Calculated properties

SrCaGe in P-62m / MS0 (remark: doubtful: the gap is so narrow that the bands may be crossed or inverted) / calculated energy band gap 0.1 eV
MoRu₃Si₂ in P4/mmm / GAM / density of states within about 0.4 eV of the Fermi energy 0.475 states/eV per atom
YIrSi in Pnma / DFT (r2SCAN) / density of states within about 0.4 eV of the Fermi energy 0.374 states/eV per atom
Y₆GeTe₃Se₂ in C2/m, I_Te (site 1 of 2), 1 out of 9 / DFT-PBEsol / density of states within about 0.4 eV of the Fermi energy 0.410 states/eV per atom
MnFeCo2Ni4 in P4/mmm, Ag substituting for Co (next to 4 Mn and 8 Ni), 1 in 8 / DFT (LDA) / density of states within about 0.4 eV of the Fermi energy 1.122 states/eV per atom / spin polarisation near the Fermi level -16.23 % / net spin magnetic moment per cell 43.03 μB / highest spin moment of any atom 3.120 μB
SnPt₂O₆ in C2/m, two-dimensional (2D) nanosheet, 2 ML / HSE06+D3 / calculated direct band gap 3.679 eV
Cs2AgVS4 in Fddd, (010) surface, 7.0 Å film / HISS / E_vac − E_CBM 2.5 eV
ZnSnSiO₅ in C2/c / DFT-PBEsol / E_form -2.1 eV atom⁻¹
CrPd₃Cu₃(0001) surface in P6₃/m, 6.6 Å thick film / hybrid DFT (HSE06) (remark: not the ground state; doubtful: the cells may be in different spin or electronic states, so their differences needn't come from the stated change) / magnetic moment per atom 0.6 μB per atom
Ni3AgSn3 in Cm, (010) surface, 6.1 Å film / DFT (r2SCAN) / average nearest-neighbour interatomic distance 2.530 Å / slab thickness between the outermost nuclei 4.274 Å / shortest interatomic distance 2.469 Å
Li₃NdBi₂(10-10) surface in P-3m1, 4.0 Å thick film / DFT-PBEsol / density of states within about 0.2 eV of the Fermi energy 1.113 states/eV per atom / highest spin moment of any atom 3.409 μB
In₄Ga₃P₃As₄ in Cm, neutral P_Ga (site 1 of 3), simulation box of 42 atoms / hybrid DFT (HSE06) / calculated largest gap near EF 0.435 eV / calculated E_gap (HOMO-LUMO) 0.435 eV / net spin magnetic moment per cell 0.000 μB / highest spin moment of any atom 0.000 μB
HfWSi in Pnma, Sn_Si, 1 out of 8 / DFT (r2SCAN) / substitution energy E_sub 2.3 eV
epsilon-FeSi-type nickel monosilicide, Cd_Ni, 1 out of 16 / hybrid DFT (HSE06) (remark: doubtful: the average over energy may be far from the value at the Fermi level itself, and can even change the other way) / density of states within about 0.4 eV of the Fermi energy 0.302 states/eV per atom
CaAuZnGa₂ in Imm2, neutral Ca_Ga (4-fold site), simulation box of 25 atoms / WC / density of states within about 0.4 eV of the Fermi energy 0.395 states/eV per atom
Li₂MgGeTe₄ in I-4, Sb_Te, 1 out of 16 / DFT-PBEsol / net spin magnetic moment per cell 1 μB / highest spin moment of any atom 0.271 μB
D019 Ti3Sn in P63/mmc, Pb substituting for Sn, 25% Pb / BLYP / density of states within about 0.4 eV of the Fermi energy 1.290 states/eV per atom
TaSiC2 in Cm, Ge substituting for Si (site 1 of 2), 1 in 12 / OFR2 (remark: doubtful: it includes the strain energy of another functional's geometry) / substitution energy E_sub 1.3 eV
Ti₃RhPt₂(110) surface in P4/mmm, 8.0 Å thick film / DFT-PBEsol / density of states within about 0.2 eV of the Fermi energy 1.359 states/eV per atom
Hf₃Ta₂S₂Se₈ in Cm / rVV10 / density of states within about 0.4 eV of the Fermi energy 0.325 states/eV per atom
Zr2PdSi2 in Immm, neutral Si vacancy, 35-atom cell / DFT (r2SCAN) / density of states within about 0.4 eV of the Fermi energy 0.595 states/eV per atom
Na3BrI2 in Immm, (001) surface, 13.3 Å film / HSEsol / valence band maximum below the vacuum level 6.4 eV
K6AsBi in P-6m2, (11-20) surface, 11.9 Å film / DFT (r2SCAN) / valence band maximum below the vacuum level 2.6 eV
MnFe₆Ge₆(10-11) surface in P6/mmm, 3.8 Å thick film / DFT-PBEsol / average nearest-neighbour interatomic distance 2.346 Å / slab thickness between the outermost nuclei 4.245 Å / shortest interatomic distance 2.302 Å